With r²SCAN, we obtain for an O atom (bonded to 1 In and 3 Zn; to 1 In and 4 Zn without the defect; 3.96 Å from the defect) at an O vacancy (charge +2; the missing O was bonded to 1 Ga and 3 Zn; nearest metals Zn at 2.2 Å, Ga at 2.2 Å, Zn at 2.2 Å, Zn at 2.6 Å and Ga at 3.2 Å) in amorphous In-Ga-Zn oxide (In:Ga:Zn = 2:1:3) (remark: not checked against measurements; a learned potential made the glass; includes a lasting rearrangement of the glass; without the cell's charged background, about 0.2 eV higher per unit of positive charge; with the core hole its sign may differ) an initial-state O 1s core-level binding energy shift relative to the O average in the defect-free film of 0.40 eV and an initial-state contribution to the O 1s binding energy shift, referenced to the same atom with no defect present of -0.18 eV. Calculations on the aqueous cleavage of the In-O bond of In(OH)2(H2O)-OZn(OH)(H2O)2 (a cluster model of an oxide of In, Ga, Zn or Sn, such as IGZO or ITO) by HCl (3 further explicit waters, etchant at 1 mol/L, its parts already together, a path on which the metal first binds the new group) with ωB97M-V/SMD//B3LYP-D4 (remark: this method missed its lab check; the metal has fewer neighbors than in many solids, so may react far more easily than its film; the metal may hold too few waters; ωB97M-V's barriers on metals are below measured ones; forms with a further bridge, which can be much lower, were left out) yield a Gibbs energy of activation at 25 °C taken as the largest increase from the reactants or any preceding minimum of 34.3 kJ/mol and a log10 k (Eyring, per bond, k in s⁻¹, 25 °C, 1 M preassociated etchant) of 6.8. With rev-vdW-DF2, we obtain for an ordered monolayer of the thiol C4H10S (R-SH → RS* + ½ H2, R = butyl) on bare Mo2N(001) in its β phase (packing density 3.69 molecules/nm², 2 per supercell) (remark: r2SCAN+rVV10's magnetism here may be an artefact) a number of gauche defects in the chains of 0 per cell, a number of adsorbate–surface bonds averaged over the molecules of 4 per molecule and an average S–Mo bond length (molecule–surface) of 2.58 Å. Calculations on a Zn atom (bonded to 5 O; to 4 O without the defect; 2.41 Å from the defect) at interstitial H (charge +1; as a hydroxyl; nearest metals Zn at 2.4 Å, Zn at 2.4 Å, Zn at 2.5 Å, Zn at 2.8 Å and Zn at 2.8 Å) in a-In-Zn-O (cation ratio In:Zn = 1:5) with r²SCAN (remark: such values missed their lab check; a learned potential made the glass) yield a zinc-67 quadrupolar coupling C_Q of -11.8 MHz and a quadrupolar asymmetry parameter ηQ of 0.47.